transition-state theory on rev-vdW-DF2//r2SCAN+rVV10 run on pristine Cu(111), bis(ethylcyclopentadienyl)ruthenium adsorbed on a full inhibitor layer of methanesulfonic acid (bound by MeSO3H → CH3SO3* + ½ H2; 5.4 per nm²), less one molecule per cell,, slab cell with a surface area of 1.48 nm² (remark: not checked against measurements; the reference layer relaxed to a lower form; with estimated vibrations) finished: Arrhenius activation energy of molecular desorption (250 °C) = 0.60 eV, log10 of the rate constant of molecular desorption in s⁻¹ (150 °C) = 11.0, log10 of the rate constant of molecular desorption in s⁻¹ (250 °C) = 12.4
r2SCAN-D4/SMD//B3LYP-D4 run on aqueous oxidation of the Si-Sb bond of SiH2(OH)-SbH2 (a cluster model of antimony-doped silicon) by HO2⁻, with 3 extra water molecules treated explicitly, 1 mol L⁻¹ etchant, oxidation via a multistep mechanism (remark: this method missed its lab check) finished: Gibbs energy of the reactant complex relative to the separated reactants (25 °C) = -15.2 kJ/mol, Gibbs energy of the first transition state relative to the separated reactants (Si-O forms, 25 °C) = 21.5 kJ/mol, Gibbs energy of the intermediate relative to the separated reactants (adduct, 25 °C) = -11.7 kJ/mol, Gibbs energy of the second transition state relative to the separated reactants (Sb-O forms, Si-Sb breaks and O-O breaks, 25 °C) = -11.8 kJ/mol, Gibbs energy of the product complex relative to the separated reactants (25 °C) = -416.0 kJ/mol
PBEsol run on ZrO₂:(Sc,V) in the polar Pca2₁ phase, on 3.12% and 3.12% of cation sites respectively, no applied stress, random alloy modelled by one Zr₃₀ScVO₆₄ SQS, single-domain, axis convention: 1 the longest axis, 3 parallel to P on the fluorite-referenced branch (remark: not checked against measurements) finished: elastic constant C11 = 320 GPa, elastic constant C22 = 359 GPa, elastic constant C33 = 356 GPa, elastic constant C23 = 121 GPa, elastic constant C13 = 100 GPa, elastic constant C12 = 124 GPa
r2SCAN+rVV10 run on a-SiO₂ with OH:Si = 1:6 (Si₃₆O₇₅H₆ cell), one CH4 molecule, lowest-energy site in one cell, centered 3.34 Å from the nearest atom of the pristine glass, shortest H–H contact 2.57 Å (remark: not checked against measurements; the glass is a bond-switching model) finished: solution energy (from the free gas, negative if bound) = -0.35 eV, zero-point correction to the solution energy = 0.03 eV